First-principles data

When an Al substitutional on Ge (AlGe) in Ge2SbSc4 (I-42d) (substituted fraction x = 1/8) is calculated with HSE03, the average DOS within approximately ±0.4 eV of the Fermi level is 0.649 states/eV per atom.
We ran SG4 on a neutral Ti vacancy in TiZrCN (R3m) (28-atom cell) and found that its average DOS within approximately ±0.4 eV of the Fermi level is 0.216 states/eV per atom.
We ran r2SCAN+rVV10 on a neutral Ti-on-Sb antisite (next to 6 Ti) in ZrTi3Sb2P2 (P3m1) (32-atom cell) and found that its average DOS within approximately ±0.4 eV of the Fermi level is 0.579 states/eV per atom.
We ran r2SCAN meta-GGA on a neutral vacant Al site (VAl) in Al3AuCa3Ge2 (P31m) (supercell of 27 atoms) and found that its average DOS within approximately ±0.4 eV of the Fermi level is 0.252 states/eV per atom.
When B2Rh2Sr (Fddd) is calculated with r2SCAN+D3(BJ)-ATM, the average DOS within approximately ±0.4 eV of the Fermi level is 0.219 states/eV per atom.
When a neutral vacant Nb site (VNb) in N2NbY (Pnma) (supercell of 32 atoms) is calculated with DFT (PBEsol), the average DOS within approximately ±0.4 eV of the Fermi level is 0.289 states/eV per atom.
When a neutral vacant N site (VN) (next to 1 Al and 3 Ga) in Al2GaN2P (P3m1) (supercell of 24 atoms) is calculated with r2SCAN meta-GGA, the average DOS within approximately ±0.4 eV of the Fermi level is 0.153 states/eV per atom.
When a neutral Cu antisite on the Al site (CuAl) (next to 4 Al and 8 Cu) in Al4Cu7Ga (P-1) (supercell of 24 atoms) is calculated with DFT (PBEsol), the average DOS within approximately ±0.4 eV of the Fermi level is 0.234 states/eV per atom.
We ran DFT (PBEsol) on S substituting for P in Y2Pt6P (C2/m) (25% S) and found that its average DOS within approximately ±0.4 eV of the Fermi level is 0.398 states/eV per atom.
When AuCaSi3Sr (Fmmm) is calculated with HISS, the average DOS within approximately ±0.4 eV of the Fermi level is 0.129 states/eV per atom.
When Co3NiP4 (Pm) is calculated with HSE06 hybrid DFT, the average DOS within approximately ±0.4 eV of the Fermi level is 0.341 states/eV per atom.
When Ag substituting for Sb (site 3 of 3) in hexagonal Sb2Te (P-3m1) (16.7% Ag) is calculated with DFT-LDA (remark: doubtful: it relaxed to a cell whose proportions differ from the given one's by over 8%), the average DOS within approximately ±0.4 eV of the Fermi level is 0.529 states/eV per atom.